Simulation summary

compound & space group & functional & result \\
\hline
ILaN & C2/m & r2SCAN+rVV10 & hole density of states mass 5.0 m_e; effective density of valence states at 300 K 2.8e+20 per cm³; distance to the next valence band 1.34 eV \\
MnGdGe$_2$O$_7$ & Cmme & r2SCAN+U & largest spin moment within a sphere 6.89 μB; mean spin splitting in the top 1 eV of filled states 0.031 eV; mean spin splitting in the bottom 1 eV of empty states 0.017 eV \\
intermetallic Sc$_6$FeIn$_2$ & P$\bar{6}$2m & r²SCAN & states at the Fermi level per eV per atom of its element (Sc 3d) 0.63; states at the Fermi level per eV per atom of its element (Fe 3d) 0.51; states at the Fermi level per eV per atom of its element (In 5s) 0.016; states at the Fermi level per eV per atom of its element (In 5p) 0.28 \\
Sc4RuZnGa2 & R-3m & r²SCAN & electrons per atom (filled shells, Sc 3d) 1.9; band centre from the Fermi level (filled shells, Sc 3d) -1.92 eV; electrons per atom (filled shells, Ru 4d) 7.4; band centre from the Fermi level (filled shells, Ru 4d) -2.25 eV; electrons per atom (filled shells, Zn 3d) 9.9; band centre from the Fermi level (filled shells, Zn 3d) -7.43 eV \\